## Au2ZrOSe4 [P1]
r²SCAN+rVV10 results
mass density: 7.07 g/cm^3
formation energy ΔEcp relative to the most competing phases: 66 meV per atom
atomization energy per atom: 4.41 eV per atom

## Hf2V5Ni3 [Pmma]
r²SCAN results
mass density: 9.31 g/cm^3
formation energy ΔEcp relative to the most competing phases: 57 meV per atom
atomization energy per atom: 5.22 eV per atom
DOS at the Fermi level: 1.00 per eV per atom

## RbCeHgO3 [Pmmn]
r²SCAN results
mass density: 6.83 g/cm^3
formation energy ΔEcp relative to the most competing phases: 56 meV per atom
atomization energy per atom: 4.57 eV per atom
DOS at the Fermi level: 0.47 per eV per atom

## FeB3 [P-6m2]
r²SCAN results
mass density: 4.96 g/cm^3
formation energy ΔEcp relative to the most competing phases: 66 meV per atom
atomization energy per atom: 5.88 eV per atom
DOS at the Fermi level: 0.31 per eV per atom

## Sn9S19 [R3m], no spin
r²SCAN+rVV10 results
mass density: 3.82 g/cm^3
atomization energy per atom: 3.64 eV per atom

## LiAt [F-43m]
r²SCAN+rVV10 results
mass density: 5.10 g/cm^3
formation energy ΔEcp relative to the most competing phases: 11 meV per atom

## NiSi2Sb [P-3]
r²SCAN+rVV10 results
mass density: 5.27 g/cm^3
formation energy ΔEcp relative to the most competing phases: 79 meV per atom
atomization energy per atom: 4.53 eV per atom
DOS at the Fermi level: 0.30 per eV per atom

## Cd2BeO3 [Pca21]
r²SCAN results
mass density: 6.99 g/cm^3
atomization energy per atom: 4.19 eV per atom

## Be3SiB2 [P42/nmc]
r²SCAN results
mass density: 2.48 g/cm^3
formation energy ΔEcp relative to the most competing phases: 5 meV per atom
atomization energy per atom: 4.80 eV per atom

## MgMnO2 [R-3m]
r²SCAN results
mass density: 4.59 g/cm^3
formation energy ΔEcp relative to the most competing phases: 38 meV per atom
atomization energy per atom: 5.06 eV per atom

## Ru4B [P-6m2]
r²SCAN results
mass density: 11.34 g/cm^3
formation energy ΔEcp relative to the most competing phases: 47 meV per atom
atomization energy per atom: 6.37 eV per atom
DOS at the Fermi level: 0.60 per eV per atom

## SnIr2O7 [P4_2/mmc]
r²SCAN+rVV10 results
mass density: 7.83 g/cm^3
formation energy ΔEcp relative to the most competing phases: 272 meV per atom
atomization energy per atom: 4.77 eV per atom
DOS at the Fermi level: 0.30 per eV per atom

## SnMo2O5 [P21/c]
r²SCAN+rVV10 results
mass density: 6.25 g/cm^3
formation energy ΔEcp relative to the most competing phases: 19 meV per atom
atomization energy per atom: 5.68 eV per atom
DOS at the Fermi level: 0.13 per eV per atom

## CoCu7 [Fm-3m]
r²SCAN results
mass density: 9.09 g/cm^3
formation energy ΔEcp relative to the most competing phases: 66 meV per atom
atomization energy per atom: 3.93 eV per atom
DOS at the Fermi level: 0.31 per eV per atom

## VPd5S [P4/mmm]
r²SCAN results
mass density: 9.60 g/cm^3
formation energy ΔEcp relative to the most competing phases: 121 meV per atom
atomization energy per atom: 4.28 eV per atom
DOS at the Fermi level: 0.47 per eV per atom

## CoRhBi2 [P-3m1]
OFR2 results
mass density: 12.40 g/cm^3
DOS at the Fermi level: 0.69 per eV per atom

## Mn2PtAl [P6_3/mmc]
r²SCAN results
mass density: 9.32 g/cm^3
formation energy ΔEcp relative to the most competing phases: 71 meV per atom
atomization energy per atom: 4.49 eV per atom
DOS at the Fermi level: 0.46 per eV per atom

## Sb5B24O2N22Br6F [P1]
r²SCAN+rVV10 results
mass density: 3.29 g/cm^3
formation energy ΔEcp relative to the most competing phases: 28 meV per atom
atomization energy per atom: 6.08 eV per atom

## Ca3WInAs5 [P63/m]
r²SCAN results
mass density: 5.19 g/cm^3
formation energy ΔEcp relative to the most competing phases: 271 meV per atom
atomization energy per atom: 3.70 eV per atom
DOS at the Fermi level: 0.34 per eV per atom

## ScNiZn3Bi4 [P63/mmc]
r²SCAN+rVV10 results
mass density: 9.42 g/cm^3
formation energy ΔEcp relative to the most competing phases: 229 meV per atom
atomization energy per atom: 2.76 eV per atom
DOS at the Fermi level: 0.38 per eV per atom

## Sn3Se5 [P-3m1]
r²SCAN+rVV10 results
mass density: 5.83 g/cm^3
formation energy ΔEcp relative to the most competing phases: 21 meV per atom
atomization energy per atom: 3.42 eV per atom
DOS at the Fermi level: 0.12 per eV per atom

## Mn2Rh3O7(OH) [Cm]
r²SCAN results
mass density: 6.46 g/cm^3
formation energy ΔEcp relative to the most competing phases: 36 meV per atom
atomization energy per atom: 4.75 eV per atom

## clinoenstatite-type MgGeO3
r²SCAN results
mass density: 4.43 g/cm^3
formation energy ΔEcp relative to the most competing phases: -8 meV per atom
atomization energy per atom: 5.17 eV per atom
measured: MgGeO3 (ilmenite, R-3): density 4.97 g/cm³

## TiAg4 [I4/m]
r²SCAN results
mass density: 9.36 g/cm^3
formation energy ΔEcp relative to the most competing phases: 72 meV per atom
atomization energy per atom: 3.18 eV per atom
DOS at the Fermi level: 0.30 per eV per atom